{"compound": "wurtzite ZnO with Y on 4.17% of the cation sites and compensating vacancies on 2.08% of the cation sites", "system": "stress-free, one quasi-random Zn45Y2O48 cell, uniform polarization reversal through the layered hexagonal structure", "method": "HSE06 on r2SCAN+rVV10 geometries", "remark": "includes an atom's hop to another site", "calculated band gap (at the transition state) [eV]": 2.74}